{"compound": "C8Sb2Zr9", "space_group": "P-6m2, No. 187", "method": "r²SCAN", "mean atomic volume [A^3/atom]": 15.4}
{"compound": "GaN4SbZn2", "space_group": "P2_1/c, No. 14", "method": "r2SCAN+rVV10", "mean atomic volume [A^3/atom]": 12.8}
{"compound": "Fe4MoRe7", "space_group": "R3m, No. 160", "method": "r²SCAN", "mean atomic volume [A^3/atom]": 14.0}
{"compound": "Hf3BN5", "space_group": "Pbam", "method": "r²SCAN", "mean atomic volume [A^3/atom]": 11.5}